DFT results

Formula & Space group & Method & Result \\
\hline
C₄NbRu₅ & P4/mmm & GGA-PBEsol & formation energy 0.71 eV atom⁻¹ \\
Al₅SiSr₄ & Amm2 & GGA-PBEsol & lowest zone-center optical phonon frequency (negative if imaginary) 61.64 cm^-1 \\